First-principles data

formula & symmetry & system & functional & magnetic moment per atom [Bohr magnetons per atom] & observed \\
\hline
Ga8Ru4Gd & I4/mmm & +3% biaxial strain in the (001) plane, other dimensions held & DFT-PBEsol & 0.51 & - \\
CrLa2C4 & Ibam & - & DFT-PBE & 0.00 & - \\
Ni3Pd2RuFe2 & Pmm2 & - & DFT-PBEsol & 1.18 & - \\
Ti4Mn2Ag3O13 & C2/m & - & DFT-r2SCAN & 0.32 & - \\
Ni6CoMn & P4/mmm & - & PW91 & 1.09 & - \\
MnAg2N2 & P-3m1 & - & AM05 & 0.47 & - \\
Ru2FeSn & Fm-3m & - & AM05 & 1.02 & saturation moment per atom = 0.825 μB (Heusler, 77 K, in a field of 7 kOe) \\
Tl3V4O8 & Pmmn & - & PBE+U & 0.40 & - \\